Calculated properties

PET-OMAD-S (machine-learned potential) gives InGa2Al2Sb5 (Cm) (+2.4% biaxial strain in the (010) plane, other dimensions held) an elastic strain energy of 11.65 meV atom⁻¹ and an average in-plane normal stress (+ tensile, − compressive) of 2.482 GPa.
PET-OMat-S (machine-learned potential) predicts that orthorhombic IrMoO<sub>5</sub> (Amm2, orthorhombic) (+0.8% biaxial strain in the (001) plane) has an elastic strain energy of 2.528 meV atom⁻¹ and an average in-plane normal stress (+ tensile, − compressive) of 3.763 GPa.
DFT-PBEsol predicts that monoclinic KLiTa<sub>2</sub>O<sub>6</sub> (C2, monoclinic) (+1% biaxial strain in the (010) plane) has a mean atomic volume of 14.0 A^3/atom.
DFT-PBEsol gives NaBiS2 (R-3m) (at 4.5 GPa) a relative change in volume ΔV/V<sub>0</sub> of -8.213 %.
LAK gives cubic perovskite CsGeBr<sub>3</sub> a m<sub>e</sub>* of 0.15 m_0.
DFT-PBEsol predicts that PtSn4 (Ccce) (+3% uniaxial strain along [001]) has a DOS near E<sub>F</sub> (about ±0.2 eV) of 0.296 states/eV per atom.
PET-MAD-S 1.6 (machine-learned potential) predicts that orthorhombic Ta<sub>2</sub>W<sub>2</sub>C<sub>3</sub>N (Fmm2, orthorhombic) (-3% biaxial strain in the (001) plane) has an elastic strain energy of 39.95 meV atom⁻¹ and an average in-plane normal stress (+ tensile, − compressive) of -20.96 GPa.
In experiments on Si (Fd-3m), the shear modulus is 64.1 GPa, the Young's modulus is 165 GPa (bulk), the C11 is 165.7 GPa (cubic, single crystal), the C12 is 63.9 GPa (diamond, 300 K) and the C44 is 79.6 GPa (diamond, single crystal, pure). r2SCAN+rVV10 gives diamond cubic Si an arithmetic mean of the Voigt and Reuss shear moduli of 68.97 GPa, an isotropic Young's modulus in the Voigt–Reuss–Hill (VRH) scheme of 167.8 GPa, a single-crystal elastic constant C11 of 169.2 GPa, a single-crystal elastic constant C12 of 63.33 GPa and a single-crystal elastic constant C44 of 82.36 GPa.
PET-OMat-S (machine-learned potential) predicts that rhombohedral In<sub>4</sub>AlP<sub>3</sub>As<sub>2</sub> (R3m, rhombohedral) has a bulk modulus of 57 GPa.
MACE-MPA-0 (machine-learned potential) predicts that Nb5Ge3 (I4/mcm) (+1% biaxial strain in the (001) plane) has a mean atomic volume of 17.0 A^3/atom.
DFT (r2SCAN) gives trigonal PbGeSi<sub>2</sub>O<sub>8</sub> (P3m1, trigonal) a calculated band gap of 1.39 eV.
RPBE predicts that In6PAs2Sb3 (Pm) has a calculated band gap of 0.00 eV.